Calculated properties

Q: What does r2SCAN+U and HSE06 give for ZnNi2IrO6 (R3)?
A: The frequency of the strongest IR mode is 485 cm⁻¹, the integrated intensity of the strongest infrared absorption band is 4027 km/mol, the total intensity of the IR-active modes is 10807 km/mol and the frequency of the highest polar LO mode is 688 cm⁻¹.

Task: estimate the r2SCAN result for the sodium magnesium chloride Na₂MgCl₄ (Pbam, no. 55).
Answer: frequency of the strongest IR mode 190 cm⁻¹, integrated intensity of the strongest infrared absorption band 266 km/mol, total intensity of the IR-active modes 1248 km/mol and frequency of the highest polar LO mode 358 cm⁻¹

Q: What does r2SCAN give for columbite-type ZnV₂O₆?
A: The frequency of the strongest IR mode is 589 cm⁻¹, the integrated intensity of the strongest infrared absorption band is 2279 km/mol, the total intensity of the IR-active modes is 12918 km/mol and the frequency of the highest polar LO mode is 928 cm⁻¹.

Task: estimate the r2SCAN+rVV10 and r2SCAN result for the barium yttrium indium selenide Ba₂YInSe₅ (Cmc2₁, no. 36).
Answer: frequency of the strongest IR mode 153 cm⁻¹, integrated intensity of the strongest infrared absorption band 430 km/mol, total intensity of the IR-active modes 1973 km/mol and frequency of the highest polar LO mode 250 cm⁻¹

Q: What does r2SCAN+U and HSE06 give for the nickel ruthenium fluoride NiRuF₆ (R3̄, no. 148)?
A: The frequency of the strongest IR mode is 555 cm⁻¹, the integrated intensity of the strongest infrared absorption band is 1355 km/mol, the total intensity of the IR-active modes is 2576 km/mol and the frequency of the highest polar LO mode is 682 cm⁻¹.

Task: estimate the r2SCAN+U+rVV10 and HSE06 result for the cobalt manganese sulfide CoMnS₂ (P4̄m2, no. 115).
Answer: frequency of the strongest IR mode 240 cm⁻¹, integrated intensity of the strongest infrared absorption band 812 km/mol, total intensity of the IR-active modes 1174 km/mol and frequency of the highest polar LO mode 354 cm⁻¹

Task: estimate the r2SCAN result for the lithium tantalum oxide Li₂Ta₄O₁₁ (R3̄c, no. 167).
Answer: frequency of the strongest IR mode 512 cm⁻¹, integrated intensity of the strongest infrared absorption band 3064 km/mol, total intensity of the IR-active modes 27262 km/mol and frequency of the highest polar LO mode 917 cm⁻¹

Task: estimate the r2SCAN+U and HSE06 result for the niobium vanadium oxide NbVO₄ (P2/c, no. 13).
Answer: frequency of the strongest IR mode 305 cm⁻¹, integrated intensity of the strongest infrared absorption band 1808 km/mol, total intensity of the IR-active modes 9418 km/mol and frequency of the highest polar LO mode 847 cm⁻¹

Q: What does r2SCAN give for Sr3YIrO6 (R-3c)?
A: The frequency of the strongest IR mode is 394 cm⁻¹, the integrated intensity of the strongest infrared absorption band is 1767 km/mol, the total intensity of the IR-active modes is 6415 km/mol and the frequency of the highest polar LO mode is 601 cm⁻¹.

Task: estimate the r2SCAN+U and HSE06 result for Al2MoF9 (P-3m1).
Answer: frequency of the strongest IR mode 614 cm⁻¹, integrated intensity of the strongest infrared absorption band 2102 km/mol, total intensity of the IR-active modes 4731 km/mol and frequency of the highest polar LO mode 768 cm⁻¹

Task: estimate the r2SCAN and HSE06 result for CuSc₂B₄O₁₀ (P2₁/c, no. 14).
Answer: frequency of the strongest IR mode 1114 cm⁻¹, integrated intensity of the strongest infrared absorption band 3864 km/mol, total intensity of the IR-active modes 17074 km/mol and frequency of the highest polar LO mode 1306 cm⁻¹

Task: estimate the r2SCAN result for half-Heusler ScPdSb (F4̄3m, no. 216).
Answer: frequency of the strongest IR mode 213 cm⁻¹, integrated intensity of the strongest infrared absorption band 430 km/mol, total intensity of the IR-active modes 500 km/mol and frequency of the highest polar LO mode 230 cm⁻¹

Q: What does r2SCAN+U and HSE06 give for SrMn(SeO₃)₂ (P2₁/c, no. 14)?
A: The frequency of the strongest IR mode is 720 cm⁻¹, the integrated intensity of the strongest infrared absorption band is 914 km/mol, the total intensity of the IR-active modes is 4496 km/mol and the frequency of the highest polar LO mode is 831 cm⁻¹.

Task: estimate the r2SCAN+rVV10 and r2SCAN result for BiSb3Se6 (P21/m).
Answer: frequency of the strongest IR mode 82 cm⁻¹, integrated intensity of the strongest infrared absorption band 1749 km/mol, total intensity of the IR-active modes 5015 km/mol and frequency of the highest polar LO mode 215 cm⁻¹

Q: What does r2SCAN+rVV10 and r2SCAN give for wurtzite CdSe (P6₃mc, no. 186)?
A: The frequency of the strongest IR mode is 169 cm⁻¹, the integrated intensity of the strongest infrared absorption band is 199 km/mol, the total intensity of the IR-active modes is 308 km/mol and the frequency of the highest polar LO mode is 207 cm⁻¹.
Measurements on it find a zone-centre LO phonon of 213.9 cm⁻¹ (wurtzite, E1, Raman).

Q: What does r2SCAN+rVV10 and r2SCAN give for BaLaAuTeSe₂ (Cmcm, no. 63)?
A: The frequency of the strongest IR mode is 124 cm⁻¹, the integrated intensity of the strongest infrared absorption band is 316 km/mol, the total intensity of the IR-active modes is 1141 km/mol and the frequency of the highest polar LO mode is 181 cm⁻¹.